Calculated properties

crystal & system & functional & remark & mean static electronic polarisability [Å^3] \\
\hline
gaseous [Al(NMe2)3]2 & name: tris(dimethylamido)aluminium dimer & ωB97M-V without VV10//ωB97X-D3(BJ) & not checked against measurements & 36.0 \\
gaseous GeEtCl3 & name: trichloro(ethyl)germane & ωB97M-V without VV10//ωB97X-D3(BJ) & not checked against measurements & 14.3 \\
gaseous GeF4 & name: germanium tetrafluoride & ωB97M-V without VV10//ωB97X-D3(BJ) & not checked against measurements & 4.10 \\
gaseous CoH2F & name: fluorodihydridocobalt & ωB97M-V without VV10//ωB97X-D3(BJ) & not checked against measurements; a ground state's spin is unsure; a species has a lower, rearranged form & 4.50 \\
gaseous MoFCl5 & name: pentachlorofluoromolybdenum & ωB97M-V without VV10//ωB97X-D3(BJ) & not checked against measurements & 19.9 \\
gaseous HfOCl2 & name: dichlorooxohafnium & ωB97M-V without VV10//ωB97X-D3(BJ) & not checked against measurements & 9.88 \\
gaseous W(C6H6)2 & name: bis(benzene)tungsten & ωB97M-V without VV10//ωB97X-D3(BJ) & not checked against measurements & 25.5 \\
gaseous LaH(NHMe)2 & name: hydridobis(methylamido)lanthanum & ωB97M-V without VV10//ωB97X-D3(BJ) & not checked against measurements & 14.8 \\
gaseous GeH3Cl & name: chlorogermane & ωB97M-V without VV10//ωB97X-D3(BJ) & not checked against measurements & 6.94 \\
gaseous ReOCl3 & name: trichlorooxorhenium & ωB97M-V without VV10//ωB97X-D3(BJ) & not checked against measurements & 12.7 \\
gaseous InMe(NMe2)2 & name: bis(dimethylamido)(methyl)indium & ωB97M-V without VV10//ωB97X-D3(BJ) & not checked against measurements & 18.2 \\
gaseous Cu(nacnac)(NH3) & name: ammine(N,N'-dimethyl-2,4-pentanediiminato)copper & ωB97M-V without VV10//ωB97X-D3(BJ) & not checked against measurements & 22.0 \\
gaseous RuClBr & name: bromochlororuthenium & ωB97M-V without VV10//ωB97X-D3(BJ) & not checked against measurements & 11.2 \\
gaseous YCl3(NH3) & name: amminetrichloroyttrium & ωB97M-V without VV10//ωB97X-D3(BJ) & not checked against measurements & 13.5 \\
gaseous SnH(NMe2) & name: (dimethylamido)hydridotin & ωB97M-V without VV10//ωB97X-D3(BJ) & not checked against measurements & 12.4 \\
gaseous Pd(allyl) & name: (allyl)palladium & ωB97M-V without VV10//ωB97X-D3(BJ) & not checked against measurements & 10.5 \\